Calculated properties

c-In2O3, (O_i + O_i) complex, defect charge -2, C1 point symmetry / DFT (r2SCAN) / d_min(O–O) at the defect (cell of 80 lattice sites, single k-point): 1.497 Å / mean oxygen–indium neighbour distance (4 neighbours), defect's O nearest to In, 80-site cell, single-k-point sampling: 2.145 Å / total spin magnetic moment: 0 Bohr magnetons
bare Ru(10-10), ordered monolayer of the thiol C8H18S (R-SH → RS* + ½ H2, R = octyl) / rev-vdW-DF2 (remark: this kind of calculation missed its lab check) / surface coverage giving the lowest energy per molecule, out of 3.49 and 4.36: 4.36 molecules/nm²
hexagonal La2O3 [P-3m1], Hf on La's site next to Hf on La's site, charge +1, spin 1/2, about C1 symmetry, nucleus: Hf with 6 O at 2.10 to 2.15 Å, part of the defect, 3.96 Å from the atom with the most spin / DD-PBE0 on HSE06 geometries (remark: this charge is never the stable one; the isotropic part lacks core polarization) / isotropic component of the ¹⁷⁷Hf hyperfine tensor: 17.9 MHz / axial part (A∥ − A_iso)/2 of the ¹⁷⁷Hf hyperfine tensor: 0.52 MHz
clean Al(111) single-crystal surface, ordered monolayer of the phosphonic acid C11H26NO3P (R-PO(OH)2 → RPO3H* + ½ H2, R = 11-aminoundecyl), grafting density 4.15 molecules/nm², 2 per simulation cell / rev-vdW-DF2 (remark: this kind of calculation missed its lab check) / molecular layer thickness, taken as the vertical distance from the uncoated surface's top atom to the layer's top atom, H not counted: 14.0 Å
amorphous In-Zn-O with In:Zn = 5:1, In atom (bonded to 5 O; to 4 O without the defect; 2.99 Å from the defect) at an O vacancy (charge +2; the missing O was bonded to 3 In; nearest metals In at 2.3 Å, In at 2.5 Å, In at 3.0 Å, In at 3.6 Å and In at 3.7 Å) / DFT (r2SCAN) (remark: not checked against measurements; a learned potential made the glass; includes a lasting rearrangement of the glass; without the cell's charged background, about 0.2 eV higher per unit of positive charge; with the core hole its sign may differ) / In 1s BE shift (initial state only) vs. mean In BE of the defect-free film: 0.26 eV / initial-state ΔBE(In 1s) vs. the same atom without the defect: 0.08 eV
gas-phase dissociative ionization e⁻ + Ni(CO)(PMe3) → Ni(CO)⁺ + PMe3 + 2 e⁻ / CCSD(T)//ωB97X-D3(BJ) (remark: not checked against measurements; a large triples correction) / Eth (thermochemical, 0 K): 9.85 eV
NiI2 adsorbed on Al-terminated Ni2Al3(10-11) / r²SCAN+rVV10//rev-vdW-DF2 (remark: the same calculation in rev-vdW-DF2 missed its lab check) / E_ads (negative if bound): -5.52 eV / E_f [reference phases: Ni(s), HI(g), H2(g)]: -4.94 eV
interstitial hydrogen in amorphous tin zinc oxide (Sn:Zn = 1:2), S4 (154-atom structural model) / hybrid DFT (HSE06) (remark: a learned potential made the glass; not checked against measurements; the RPA puts such levels lower in energy) / (+1/-1) transition level below the conduction band minimum (most stable site for each charge state, hydride only for charge -1): -0.96 eV / energy separation EC − ET for the +1/-1 transition between the lowest-energy sites of the two charge states: -0.66 eV